Simulation summary

alpha-quartz SiO2 (P3221), vacancy of Si, charge 0 by r2SCAN meta-GGA (remark: such values missed their lab check) => initial-state O 1s core-level binding-energy shift relative to the perfect crystal (single atom 3.4 Å from the defect center, lower value of the 2 inequivalent sites at that distance) -0.16 eV, initial-state O 1s core-level binding energy shift relative to the pristine crystal for an atom 3.4 Å from the defect center (higher value of 2 inequivalent site types at that distance) 0.07 eV, initial-state O 1s core-level binding-energy shift relative to the perfect crystal (single atom 3.6 Å from the defect center, lower value of the 2 inequivalent sites at that distance) -0.31 eV, initial-state O 1s core-level binding energy shift relative to the pristine crystal for an atom 3.6 Å from the defect center (higher value of 2 inequivalent site types at that distance) -0.13 eV, initial-state shift in O 1s core-electron binding energy (ΔCEBE) from its perfect-crystal value, for a single atom 4.0 Å from the defect center 0.09 eV, initial-state shift in O 1s core-electron binding energy (ΔCEBE) from its perfect-crystal value, for a single atom 4.1 Å from the defect center 0.03 eV
InGaZnO4 (amorphous, quench rate = 3 K/ps), In atom (bonded to 5 O; to 6 O without the defect; 2.48 Å from the defect) at interstitial H (charge -1; as a hydroxyl; nearest metals Zn at 2.3 Å, Ga at 2.3 Å, In at 2.5 Å, Ga at 2.8 Å and In at 2.8 Å) by HSE06 on r2SCAN geometries (remark: such values missed their lab check, which had only other elements; a learned potential made the glass; it may ionize in a larger cell; metals trap two of the electrons, and in HSE06 such forms are almost never as stable as charge +1) => indium-115 quadrupolar coupling C_Q -147 MHz
a-Al2O3 on a-InGaZnO4, O atom (bonded to 3 Al at 1.78 to 1.83 Å; 5.3 Å into the amorphous Al2O3 from the interface) in a stack by PBEsol ΔSCF on HSE06 geometries (remark: atoms' shifts narrowly missed their lab check; one small model of the interface; the band offset between the layers probably has the wrong sign) => oxygen 1s binding energy minus its average over the interior of the amorphous InGaZnO4 layer 0.59 eV, initial-state shift ΔEB of the O 1s level relative to its mean in the interior of the amorphous InGaZnO4 -0.85 eV, screening contribution to the O 1s binding energy shift relative to the average in the amorphous InGaZnO4 interior 1.44 eV
diamond cubic Si (Fd-3m), Pd on Si's site, charge -1, spin 1/2, about C1 symmetry, nucleus: Pd with 4 Si at 2.31 to 2.36 Å, part of the defect and with the most spin by PBEsol on HSE06 geometries (remark: not the lowest state that a search found; the ground state is unsure) => Voronoi spin population of the atom 0.141 electrons